Crystal	System	Method	d_min(N_ads-Ni_surf) [Å]
NH2 on an otherwise clean Ni(100) surface	non-dissociative adsorption, θ = 1.04 nm⁻²	RPBE	1.93